First-principles data

HSE06 hybrid DFT run on Hf2N2SnTiZn2 (No. 38) (remark: doubtful: the cell and its end members may not have kept one structure) finished: enthalpy of mixing ΔH_mix from the Cmcm end members HfTiZnN and HfSnZnN = 281.7 meV/atom